Computed values

AlO6PtTa (#102) was studied in DFT-r2SCAN, where its effective mass of electrons equals 0.59 m_e. Within DFT-r2SCAN, KBaInF6 (P-31c) is found to have an effective mass of electrons of 0.61 m_e. Within DFT-r2SCAN, ThHfN2Se (P21/m) is found to have an effective mass of electrons of 1.10 m_e. Within DFT-r2SCAN, CuInSSe2Zr (#63) is found to have an effective mass of electrons of 0.56 m_e. BaHo2Te4 (Pnma) was studied in r2SCAN+rVV10, where its effective mass of electrons equals 0.42 m_e. Within DFT-r2SCAN, CsSr2GaO4 (Cmcm) is found to have an effective mass of electrons of 0.46 m_e. Within r2SCAN+rVV10, AuCs2NbS4 (#70) is found to have an effective mass of electrons of 2.00 m_e. Within DFT-r2SCAN, Cu15Ta3Nb2S20 (P-42m) is found to have an effective mass of electrons of 1.90 m_e. Within DFT-r2SCAN, KCu3O(SO4)2Cl (Pnma) is found to have an effective mass of electrons of 10.00 m_e. NaCrGeSe3 (P21/m) was studied in r2SCAN+rVV10, where its effective mass of electrons equals 0.96 m_e. Within r2SCAN+rVV10, HfSe3 (#11) is found to have an effective mass of electrons of 0.39 m_e. Within r2SCAN+rVV10, C14H11FN2OS (#2) is found to have an effective mass of electrons of 6.60 m_e. Within DFT-r2SCAN, AsLiOTh (#129) is found to have an effective mass of electrons of 0.42 m_e. K3Nb2S11 (#15) was studied in r2SCAN+rVV10, where its effective mass of electrons equals 6.30 m_e. Within r2SCAN+rVV10, Cl6LuNaRb2 (#225) is found to have an effective mass of electrons of 0.59 m_e. Within r2SCAN+rVV10, Rb2AgYbCl6 (Fm-3m) is found to have an effective mass of electrons of 6.40 m_e.